Computed values

When a defect pair of Mg replacing Ga and Mn replacing Ga in GaN (charge +1, spin 1, about Cs symmetry, nucleus: Mn with 4 N at 1.76 to 1.82 Å, part of the defect and with the most spin) is calculated with hybrid DFT (HSE06) (remark: transition-metal guests' couplings missed their lab check; the orbital term is left out, and may be large), the isotropic ⁵⁵Mn hyperfine coupling a is -72.4 MHz and the axial ⁵⁵Mn hyperfine coupling b (A∥ = a + 2b) is 11.4 MHz.